[r2SCAN meta-GGA] Au3Ti4V (P4/mmm): volume-normalized absorption cross section of a small nanosphere in water (400–700 nm) = 16 μm²/μm³, volume-normalized absorption cross section of a small nanosphere in water (700–1350 nm) = 5.5 μm²/μm³
[r2SCAN meta-GGA] LaSc3 (Imm2): volume-normalized absorption cross section of a small nanosphere in water (400–700 nm) = 17 μm²/μm³, volume-normalized absorption cross section of a small nanosphere in water (700–1350 nm) = 4.7 μm²/μm³
[r2SCAN+rVV10] Cs2HgI (Cmcm): volume-normalized absorption cross section of a small nanosphere in water (400–700 nm) = 7.6 μm²/μm³, volume-normalized absorption cross section of a small nanosphere in water (700–1350 nm) = 21 μm²/μm³
[r2SCAN meta-GGA] Hf5Re24 (I-43m): volume-normalized absorption cross section of a small nanosphere in water (400–700 nm) = 7.7 μm²/μm³, volume-normalized absorption cross section of a small nanosphere in water (700–1350 nm) = 3.0 μm²/μm³